Simulation summary

* aluminum nitride, Hf-S pair (Hf_Al–S_N), charge +1, spin 1/2, about Cs symmetry, nucleus: S with 3 Al at 2.21 Å and 1 Hf at 2.41 Å, part of the defect, 2.41 Å from the atom with the most spin: DD-PBE0 on HSE06 geometries (remark: the isotropic part lacks core polarization) isotropic ³³S hyperfine coupling a -12.4 MHz, axial ³³S hyperfine coupling b (A∥ = a + 2b) -0.84 MHz
* 4H-silicon carbide, N-S pair (N_C–S_C), 4H polytype, charge 0, spin 1/2, on the hexagonal site of C and the quasi-cubic site of C, about Cs symmetry, nucleus: S with 4 Si at 2.15 to 2.46 Å, part of the defect, 2.33 Å from the atom with the most spin: r²SCAN on HSE06 geometries (remark: probably depends on the cell's size; the isotropic part lacks core polarization) isotropic ³³S hyperfine coupling a 33.1 MHz, axial ³³S hyperfine coupling b (A∥ = a + 2b) 1.63 MHz